## the first intermediate in the aqueous cleavage of the Si-P bond of Si(OH)3-PH2 (a cluster model of phosphorus-doped silicon) by water, 3 further explicit waters, in pure water, associative path; at this point: adduct
ωB97M-V/SMD//B3LYP-D4 results
Si-P Wiberg bond order (bond to the leaving group): 0.87
intrinsic atomic orbital charge on the central Si: 1.61 e
intrinsic atomic orbital charge on the leaving P: -0.23 e